formula  system  method  remark  result
hexagonal gallium nitride  Mo interstitial defect, charge +4, atom: Ga with 4 N at 1.84 to 2.13 Å, 1 Mo at 2.44 Å and 3 Ga at 2.59 to 2.69 Å, 2.4 Å from the defect  r²SCAN ΔSCF  such values missed their lab check, which had only other elements  Ga 2p BE shift vs. pristine crystal 2.07 eV; initial-state Ga 2p binding-energy shift with respect to the pristine crystal 2.35 eV; core-hole screening component of the gallium 2p XPS chemical shift vs. the defect-free crystal -0.28 eV
a-Al₂O₃-coated a-InGaZn₄O₇  Ga atom (bonded to 3 O at 1.87 to 1.91 Å and 1 N at 1.90 Å; bonded to the added N; 2.6 Å into the amorphous InGaZn4O7 from the interface) at an O vacancy with added N (charge -1; 0.9 Å into the amorphous InGaZn4O7 from the interface) in a stack  HSE06 ΔSCF  atoms' shifts narrowly missed their lab check; one small model of the interface  Ga 2p core-electron binding energy shift (ΔCEBE), zeroed at the interior average of the amorphous InGaZn₄O₇ film without the defect -0.62 eV